Crystal & Space group & Theory & Wulff shape elongation & Flatness of the equilibrium crystal shape & Dominant facet family's share of the equilibrium crystal shape (ECS) area [%] & Weighted surface energy γ̄ (Wulff shape) [J/m2] & 5 nm particle formation energy [eV per atom] & Sphericity of the equilibrium crystal shape \\
\hline
PbBiNi2O6 & R3 & DFT-r2SCAN & 1 & 1.2 & 41 & 0.81 & -1.006 & 0.93 \\